First-principles data

Q: What does r2SCAN give for NiAs-type PtSn?
A: The lowest zone-center optical phonon frequency (negative if imaginary) is 74.51 cm-1.

Task: estimate the SCAN result for HfWO5 in Pm, No. 6 (under 5 GPa).
Answer: theoretical energy band gap 1.81 eV

Q: What does PBEsol give for InGa2Sb3 in P3m1, No. 156?
A: The ρ is 5.626 g/cm³, the mean NN distance is 2.671 Å, the a is 4.414 Å, the lattice parameter c is 10.84 Å and the average distance from the Sb site to its 4 nearest neighbors is 2.707 Å.

Task: estimate the WC result for TaVN2 in P3m1, No. 156 (-3% [0001] uniaxial strain).
Answer: density of states within about 0.4 eV of the Fermi energy 0.540 states/eV per atom

Task: estimate the r2SCAN result for a two-dimensional (2D) nanosheet of SrZrTe6 (in-plane εxx = εyy = +3.6%) (remark: doubtful).
Answer: work function 4.75 eV

Q: What does HSEsol give for a two-dimensional (2D) nanosheet of GeSb2Se4 (uniaxially strained in-plane by -1%, normal to a shortest lattice vector) (remark: doubtful)?
A: The ionization potential is 5.05 eV.

Task: estimate the LDA result for high quartz (SiO2) (remark: doubtful).
Answer: hole effective mass (harmonic mean over directions) 2.912 m₀

Q: What does SevenNet-0 (machine-learned potential) give for ordered W0.5Mo0.5O3 in P4mm, No. 99 (remark: without LO-TO splitting)?
A: The highest Γ-point phonon frequency is 924 cm-1.